At the PET-OMAD-S (machine-learned potential) level, γ-Nb4N3 (I4/mmm, No. 139) (ε_biax = -0.8% in the (001) plane) shows an energy relative to the unstrained cell of 2.894 meV/atom and a mean in-plane stress, positive in tension of -5.065 GPa.
According to optB88-vdW, tetragonal AgIn3 (I4/mmm, No. 139) has a volume of 25 Å³ per atom.
At the PET-OMat-S (machine-learned potential) level, monoclinic Fe4B3 (C2/c, No. 15) shows a volume of 9 Å³ per atom.
At the PBEsol level, CuAu-ordered InGaSb2 (P-4m2) (+2% uniaxial strain along [110], other dimensions held) shows an energy relative to the unstrained cell of 2.431 meV/atom and a uniaxial stress, positive in tension of 1.318 GPa.
At the LDA level, GeSi5 (P31m) (remark: doubtful: it includes the strain energy of another functional's geometry) shows a formation energy of 0.0 eV per atom.
At the PET-MAD-S 1.6 (machine-learned potential) level, W2MoC3Si3 (I4mm) shows a lowest optical phonon at the zone centre (negative if imaginary) of -208.1 cm⁻¹.
At the r2SCAN0 level, rhombohedral CuFeC2O6 (R-3, No. 148) shows a calculated band gap of 1.5 eV.
According to PW91, rhombohedral TiTaCN (R3m, No. 160) has a formation energy of -1.3 eV per atom.
According to PET-OMAD-S (machine-learned potential), In4GaAlSb6 (P3m1) has a lowest optical phonon at the zone centre (negative if imaginary) of 23.26 cm⁻¹.
According to PBEsol, monoclinic CrFeB8 (P2/m, No. 10) (ε_biax = +1.2% in the (001) plane) has a longest distance from B to its first shell of neighbours of 2.258 Å and a strain normal to the (001) plane of -0.271 %.
At the LDA level, tetragonal In2GaAlP4 (P-4m2, No. 115) (ε_biax = +1% in the (001) plane) shows a hole mass (harmonic mean over directions) of 0.193 m_e.
At the PBE level, rhombohedral NdLa (R-3m, No. 166) ((0001) plane strained biaxially by +1.5%, remaining dimensions unchanged) shows a magnetic moment of 2.1 μB per atom.
At the r2SCAN level, monoclinic HgMg5Te6 (Cm, No. 8) shows a calculated band gap of 2.1 eV.
At the PBEsol level, Co4Hf4Si7 (I4/mmm) (+1% uniaxial strain along [001]) shows a lattice constant a of 12.72 Å, a lattice constant c of 5.038 Å, a density of 9.348 g/cm³, a mean distance to the nearest neighbour of 2.449 Å, a shortest distance from Hf to its first shell of neighbours of 2.678 Å and a longest distance from Hf to its first shell of neighbours of 3.497 Å. Experimentally, unstrained Co4Hf4Si7 (Co4Zr4Ge7 type, I4/mmm) has a = 12.73, c = 5.02 Å.
At the PBE level, rhombohedral Hf2CSi (R-3m, No. 166) ((0001) plane strained biaxially by +2%, remaining dimensions unchanged) (remark: doubtful: the k-mesh, or the interpolation on it, may be too coarse) shows a density of states within about 0.2 eV of the Fermi level of 0.408 states/eV per atom and a mean Fermi velocity of 5.422 10⁵ m/s.
At the PBE0 level, trigonal ordered Si0.5Ge0.5 (P3m1, No. 156) (+1.2% uniaxial deformation along [11-20]) shows a calculated band gap of 1.5 eV. Measurements on Si0.5Ge0.5 (alloy, amorphous) find an optical gap of 1.43 eV (film, hydrogenated a-Si,Ge:H, about 50 at.% Ge, magnetron sputtered, Tauc plot).
At the r2SCAN level, orthorhombic ordered Mg0.5Zn0.5O (Pmmn, No. 59) (+1.2% uniaxial deformation along [001]) shows a volume of 10 Å³ per atom.
According to PBE, trigonal In2AlAsSb2 (P3m1, No. 156) has a volume of 32 Å³ per atom.
At the HSEsol level, monoclinic ordered PbSe0.875Te0.125 (C2/m, No. 12) (ε_biax = +2% in the (100) plane) shows a calculated band gap of 0.6 eV.
According to PBEsol, InGa2AlP4 (Amm2) has a volume of 21 Å³ per atom.
At the HSE06@PBE level, monoclinic SnGe2O6 (C2, No. 5) ((001) plane strained biaxially by +2.4%, remaining dimensions unchanged) shows a calculated smallest direct gap of 4.575 eV.
At the LDA level, trigonal ordered Cd0.5Mg0.5Te (P3m1, No. 156) shows a volume of 33 Å³ per atom.
At the PBEsol level, GaAlP2 (P2/m) shows a lattice constant a of 6.653 Å, a lattice constant b of 3.843 Å, a lattice constant c of 6.823 Å, a density of 3.194 g/cm³, a mean distance to the nearest neighbour of 2.295 Å and a β of the conventional cell of 109.0 °.
At the HSE06@PBE level, a two-dimensional (2D) nanosheet of platinum disulfide (both in-plane lattice constants changed by +1.2%) shows an ionization energy of 7.0 eV.